Crystal & Space group & Theory & Computed minimum direct band gap [eV] \\
\hline
SrMg5Sb4 & P-3m1 & vdW-DF & 1.194 \\